compound; case; theory; remark; result
unsupported w-ZnO(0001) film (P6_3mc, 5 cation layers); bare, faces named by its polarization as cut; r2SCAN+rVV10; "not checked against measurements; the film left that phase as it relaxed, and what it became depends on the search"; "mean bond length of O bound to 3 cations (at the polarization's positive face) 1.87 Å; mean Bader charge of O bound to 3 cations (at the polarization's positive face) -1.26 e"
a free-standing (001) film of 8 cation layers cut from polar orthorhombic (Pca21) HfO2; polar axis c, with 2 H2O taken up on each face and 1 × (H⁺ taken off on the positive face and H⁺ added on the negative face) per 26 Å² cell; r2SCAN+rVV10; not checked against measurements; "mean bond length of O bound to 3 cations (at the polarization's negative face) 2.09 Å; mean Bader charge of O bound to 3 cations (at the polarization's negative face) -1.31 e; mean bond length of O bound to 4 cations (at the polarization's negative face) 2.18 Å; mean Bader charge of O bound to 4 cations (at the polarization's negative face) -1.34 e; mean bond length of OH bound to 1 cation (at the polarization's negative face) 2.14 Å; mean Bader charge of OH bound to 1 cation (at the polarization's negative face) -0.69 e"
M-phase (P21/c) Hf0.5Zr0.5O2 (111) film with 3 layers of metal ions and vacuum on both sides; Hf and Zr in alternate planes, with 4 H2O taken up on each face per 49 Å² cell; r2SCAN+rVV10; "not checked against measurements; sensitive to the arrangement of H"; "mean bond length of O bound to 3 cations (at the face with the higher vacuum level) 2.10 Å; mean Bader charge of O bound to 3 cations (at the face with the higher vacuum level) -1.31 e; mean bond length of O bound to 4 cations (at the face with the higher vacuum level) 2.19 Å; mean Bader charge of O bound to 4 cations (at the face with the higher vacuum level) -1.35 e; mean bond length of OH bound to 1 cation (at the face with the higher vacuum level) 2.11 Å; mean Bader charge of OH bound to 1 cation (at the face with the higher vacuum level) -0.69 e"
a free-standing (111) film of 5 cation layers cut from monoclinic (P21/c) ZrO2; with 4 × (O replaced by 2 F) on each face per 49 Å² cell; r2SCAN+rVV10; not checked against measurements; "mean bond length of O bound to 3 cations (at the surface) 2.07 Å; mean Bader charge of O bound to 3 cations (at the surface) -1.28 e; mean bond length of O bound to 4 cations (at the surface) 2.23 Å; mean Bader charge of O bound to 4 cations (at the surface) -1.35 e"
free-standing (100) film of 6 cation layers cut from body-centred tetragonal (P42/mnm) GaN; indexed on a 5.5 × 5.5 × 3.2 Å cell, 2×1 cell, with 2 H2O taken up on each face per 35 Å² cell; r2SCAN+rVV10; not checked against measurements; "mean bond length of O bound to 3 cations (at the surface) 1.92 Å; mean Bader charge of O bound to 3 cations (at the surface) -1.32 e; mean bond length of OH bound to 1 cation (at the surface) 1.87 Å; mean Bader charge of OH bound to 1 cation (at the surface) -0.70 e"
freestanding corundum-type Al2O3 (α phase, R-3c) nanosheet with (01-12) faces and a thickness of 6 cation layers; indexed on a 4.8 × 4.8 × 13.0 Å cell, bare; r2SCAN+rVV10; not checked against measurements; "mean bond length of O bound to 3 cations (at the surface) 1.84 Å; mean Bader charge of O bound to 3 cations (at the surface) -1.65 e; mean bond length of O bound to 4 cations (at the surface) 1.93 Å; mean Bader charge of O bound to 4 cations (at the surface) -1.68 e"
free-standing β-Ga2O3 (-201) slab (C2/m phase) with 4 cation layers; indexed on a 12.2 × 3.0 × 5.8 Å cell, bare; r2SCAN+rVV10; "not checked against measurements; the film left that phase as it relaxed, and what it became depends on the search"; "mean bond length of O bound to 3 cations (at the surface) 1.89 Å; mean Bader charge of O bound to 3 cations (at the surface) -1.26 e; mean bond length of O bound to 4 cations (at the surface) 2.04 Å; mean Bader charge of O bound to 4 cations (at the surface) -1.32 e"
a free-standing (112) film of 6 cation layers cut from anatase (I41/amd) TiO2; with 1 × (O replaced by 2 Cl) on each face per 29 Å² cell; r2SCAN+rVV10; not checked against measurements; "mean bond length of O bound to 3 cations (at the surface) 1.94 Å; mean Bader charge of O bound to 3 cations (at the surface) -1.17 e"